Calculated properties

PtO$_2$ (platinum(IV) oxide) (R$\bar{3}$m, rhombohedral), compare: structure; GGA-PBE; equilibrium volume V$_0$ (GGA-PBE): 14.67 Å³/atom; GGA-PBE formation energy E$_{form}$: -0.478 eV/atom; vs lab value: PtO2 (phase not stated): formation enthalpy = -133.3 kJ/mol